First-principles data

According to rVV10, S on the Br site in VBr₂I (Cmcm, orthorhombic) (on 1 of 16 sublattice sites) has a N(E) within ~0.4 eV of EF of 0.601 states/eV per atom, a near-EF spin polarization of 91.94 %, a M_tot per cell of 15 Bohr magnetons and a highest spin moment of any atom of 1.884 Bohr magnetons.
At the BEEF-vdW level, Hf on the Nb site (site 1 of 2) in NbRh (P2/m, monoclinic) (on 1 of 12 sublattice sites) shows a N(E) within ~0.4 eV of EF of 0.869 states/eV per atom.
According to r²SCAN, Co7Pt (Fm-3m) has a N(E) within ~0.4 eV of EF of 0.847 states/eV per atom, a near-EF spin polarization of -71.23 % and a highest spin moment of any atom of 1.996 Bohr magnetons.
At the N12 level, a neutral missing Sr atom in BaSrCoWO₆ (F4̄3m, cubic) (simulation box of 40 atoms) (remark: not the ground state) shows a N(E) within ~0.4 eV of EF of 0.516 states/eV per atom, a near-EF spin polarization of -22.30 %, a M_tot per cell of 5.907 Bohr magnetons and a highest spin moment of any atom of 1.361 Bohr magnetons.
At the HSEsol level, CaCu₁₂ (C2/m, monoclinic) shows a N(E) within ~0.4 eV of EF of 0.237 states/eV per atom.
According to r²SCAN, a neutral missing Zr atom (site 3 of 3) in Zr₃S₄Te₂ (P3m1, trigonal) (simulation box of 36 atoms) (remark: doubtful: the cell, or its vacuum, may be too small for this result) has a N(E) within ~0.4 eV of EF of 0.221 states/eV per atom.
According to vdW-DF-C09, a neutral missing Hf atom (11-fold site) in Hf₆SiBi₂ (P31m, trigonal) (simulation box of 27 atoms) has a N(E) within ~0.4 eV of EF of 0.468 states/eV per atom.
According to HSE, Au substituting for Pd in B2 PdCu (Pm-3m) (1 in 16) (remark: doubtful) has a N(E) within ~0.4 eV of EF of 0.243 states/eV per atom.
According to vdW-DF3-opt1, Ni₂AlP (P2₁/c, monoclinic) has a N(E) within ~0.4 eV of EF of 0.315 states/eV per atom.
At the GGA-PBEsol level, a neutral missing Ni atom (site 2 of 3) in TaNi₇ (P6̄m2, hexagonal) (simulation box of 24 atoms) shows a N(E) within ~0.4 eV of EF of 1.363 states/eV per atom.
According to r²SCAN, Li on the Pd site (next to 2 Cu, 3 In and 7 Pd) in Pd₄CuIn (C2/m, monoclinic) (on 1 of 24 sublattice sites) has a N(E) within ~0.4 eV of EF of 0.422 states/eV per atom.
According to r2SCAN+rVV10, Co on the Si site in ZrNi₂Si₂ (I4/mmm, tetragonal) (on 1 of 10 sublattice sites) has a N(E) within ~0.4 eV of EF of 0.634 states/eV per atom.
At the HSE level, a neutral Sc interstitial in MgScSe₂ (P3̄m1, trigonal) (simulation box of 36 atoms) shows a N(E) within ~0.4 eV of EF of 0.345 states/eV per atom.
At the HSE level, Rh on the Co site in L12-ordered CoPt₃ (on 1 of 8 sublattice sites) shows a N(E) within ~0.4 eV of EF of 0.549 states/eV per atom, a near-EF spin polarization of -4.03 % and a highest spin moment of any atom of 2.485 Bohr magnetons.
According to r²SCAN, Ga on the Al site (site 1 of 4) in AgAl₇ (R3̄m, rhombohedral) (on 1 of 28 sublattice sites) has a N(E) within ~0.4 eV of EF of 0.334 states/eV per atom.
At the HSEsol level, HfZrCN (I4̄m2, tetragonal) shows a N(E) within ~0.4 eV of EF of 0.200 states/eV per atom.
According to HISS, a neutral missing Si atom in CoAlSi (F4̄3m, cubic) (simulation box of 24 atoms) has a N(E) within ~0.4 eV of EF of 0.409 states/eV per atom.
According to r²SCAN, neutral Cu on the Y site in Mg₂Y₂Cu (C2/c, monoclinic) (simulation box of 30 atoms) has a N(E) within ~0.4 eV of EF of 0.769 states/eV per atom.
At the MS1 level, Be on the Al site (site 2 of 2) in D022 vanadium trialuminide (on 1 of 27 sublattice sites) shows a N(E) within ~0.4 eV of EF of 0.306 states/eV per atom.
At the LDA level, Te on the I site in ZrIBr₂ (Ama2, orthorhombic) (on 1 of 8 sublattice sites) shows a N(E) within ~0.4 eV of EF of 0.411 states/eV per atom.
According to r2SCAN+rVV10, Bi on the Ti site (site 2 of 3) in Ti₂CrN₃ (C2/m, monoclinic) (with 12.5% bismuth) (remark: doubtful) has a N(E) within ~0.4 eV of EF of 0.371 states/eV per atom, a near-EF spin polarization of -24.03 %, a M_tot per cell of 6.629 Bohr magnetons and a highest spin moment of any atom of 2.299 Bohr magnetons.
According to LDA, Mn substituting for Mo in MoAl5 (P6322) (12.5% Mn) has a N(E) within ~0.4 eV of EF of 0.224 states/eV per atom.
According to GGA-PBEsol, MnCo₂CuN (P2/m, monoclinic) has a N(E) within ~0.4 eV of EF of 0.947 states/eV per atom, a near-EF spin polarization of -20.36 % and a highest spin moment of any atom of 2.108 Bohr magnetons.
According to HSE, a neutral interstitial He atom in Cr₂Ta₂C₃ (P1̄, triclinic) (simulation box of 35 atoms) has a N(E) within ~0.4 eV of EF of 0.318 states/eV per atom.